First-principles data

With r2SCAN meta-GGA, we obtain for interstitially incorporated V in amorphous Ta40W35Si25 (inserted into the largest voids, then relaxed, average over sites) (remark: a learned potential made the glass) a QTAIM charge of V at the equilibrium position of 0.46 e, a Bader atomic volume of V in the relaxed resting position of 11.0 Å3, a V magnetic moment at the energy minimum of 0 μB and a d_min(V–X) at rest, X = any neighbouring atom of 2.35 Å.

With r2SCAN meta-GGA, we obtain for interstitially incorporated V in amorphous TaC (inserted into the largest voids, then relaxed, average over sites) (remark: a learned potential made the glass) a QTAIM charge of V at the equilibrium position of 1.18 e, a Bader atomic volume of V in the relaxed resting position of 9.7 Å3, a V magnetic moment at the energy minimum of 0.2 μB and a d_min(V–X) at rest, X = any neighbouring atom of 2.03 Å.

With r2SCAN+rVV10, we obtain for one V atom on free-standing monolayer 1H-WS2 with O in place of one S of the upper face (where it lands from below) a net atomic charge of V from Bader analysis of 0.98 e, a Hirshfeld magnetic moment of V of 3.28 μB, a M_tot of 5 μB, a r_min(V–S) of 2.31 Å and a r_min(V–W) of 2.87 Å.

With r2SCAN meta-GGA, we obtain for V migration by the vacancy mechanism in TaSi2 (space group P6222) (on Ta's site, paired with a vacancy of Ta) a Bader charge of V in the lowest-energy configuration of 0.90 e, a m_V, lowest-energy state of 0 μB, a defect relaxation volume in the ground state of -9.8 Å3, a shortest V-Si distance in the lowest-energy state of 2.51 Å and a shortest V-Ta distance in the lowest-energy state of 3.22 Å.